Calculated properties

- cubic rocksalt (B1) GaN with 4.17% iron substitution on the cation sublattice, stress-free, one quasi-random Ga46Fe2N48 cell: HSE06 on r2SCAN+rVV10 geometries (remark: the same calculation in r2SCAN+rVV10 missed its lab check) energy relative to the wurtzite phase 921.7 meV per formula unit
- amorphous Ga-Zn mixed oxide with a molar Ga-to-Zn ratio of 1:5, O atom (neighbours Ga at 1.87 Å (which has 4 O), Zn at 1.91 Å (4 O), Zn at 2.02 Å (5 O); 2.56 Å from the defect) at an O vacancy with one H 2.5 Å away (charge -1; as H on metal; the missing O was bonded to 1 Ga and 3 Zn; the metals nearest to the vacant site are Ga at 1.6 Å, Zn at 1.6 Å, Zn at 1.7 Å, Zn at 2.5 Å and Ga at 3.2 Å): LAK on r2SCAN geometries (remark: such values missed their lab check; a learned potential made the glass; metals trap two of the electrons, and in HSE06 such forms are almost never as stable as charge +1) quadrupole coupling C_Q of ¹⁷O 5.13 MHz, field-gradient asymmetry η 0.53
- isolated Zn adatom at a close-packed step edge of Ni(100): RPBE energy at the step's foot relative to the terrace -0.316 eV
- amorphous In-Zn oxide (In:Zn = 2:1), In atom (bonded to 5 O; 1.95 Å from the defect) at an O vacancy (charge +2; the missing O was bonded to 3 In; nearest metals In at 1.9 Å, In at 2.2 Å, In at 2.5 Å, In at 3.0 Å and In at 3.2 Å): r²SCAN (remark: not checked against measurements; a learned potential made the glass; without the cell's charged background, about 0.2 eV higher per unit of positive charge; with the core hole its sign may differ) initial-state In 1s binding-energy shift (relative to its element's mean in the defect-free film) 0.38 eV, initial-state In 1s binding-energy shift (relative to the same atom without the defect) 0.27 eV
- (011̄2) surface of α-AlF₃ at its hexacoordinate site, reaction AlI* + 2 F* → Al vacancy + AlF2I(g) at a top Al atom (originally bonded to 6 F), 1.92 nm² cell: r2SCAN+rVV10 (remark: not checked against measurements) desorption energy of the etch product 5.57 eV
- bare Cu(111), reaction SiCl4 → SiCl3* + Cl* (dissociative adsorption), 0.88 nm² cell: transition-state theory on RPBE//r2SCAN+rVV10 (remark: r2SCAN+rVV10 missed its lab check on barriers) log10 of the rate of crossing the barrier in s⁻¹ (from the gas at 1 Torr, per free site, 100 °C) -21.6, log10 of the rate of crossing the barrier in s⁻¹ (from the gas at 1 Torr, per free site, 200 °C) -16.5, log10 of the rate of crossing the barrier in s⁻¹ (from the gas at 1 Torr, per free site, 300 °C) -13.2, log10 of the rate of crossing the barrier in s⁻¹ (from the gas at 1 Torr, per free site, 400 °C) -10.8
- diamond cubic Si [Fd-3m], Au on Si's site next to Ga on Si's site, charge 0, spin 1, about C3v symmetry, nucleus: Si with 4 Si at 2.35 to 2.36 Å, 5.94 Å from the atom with the most spin, mean of 6 alike: HSE06 (remark: the ground state is unsure) net spin on the atom (in its Voronoi cell) 0.032 electrons, net s spin on the atom (in its PAW sphere) 0.002 electrons, net p spin on the atom (in its PAW sphere) 0.013 electrons, net d spin on the atom (in its PAW sphere) 0.001 electrons
- 4H-SiC, O_C–Sc_Si complex, 4H polytype, charge 0, spin 1/2, on the hexagonal site of C and the quasi-cubic site of Si, about C1 symmetry, nucleus: Sc with 1 O at 2.05 Å and 3 C at 2.11 to 2.15 Å, part of the defect, 3.05 Å from the atom with the most spin: PBEsol on HSE06 geometries (remark: transition-metal guests' couplings missed their lab check) isotropic ⁴⁵Sc hyperfine coupling a 24.8 MHz, axial ⁴⁵Sc hyperfine coupling b (A∥ = a + 2b) 12.8 MHz